LAK on r2SCAN geometries predicts that a Ga atom (bonded to 4 O; 2.97 Å from the defect) at interstitial H (charge -1; as H on metal; nearest metals Ga at 1.5 Å, Zn at 2.7 Å, Ga at 2.8 Å, Ga at 3.0 Å and In at 3.0 Å) in a-InGaZnO$_{4}$ at a low density of 5.24 g/cm³ (remark: such values missed their lab check; a learned potential made the glass; usually not the lowest form at this charge) has a gallium-71 quadrupolar coupling C_Q of 25.4 MHz.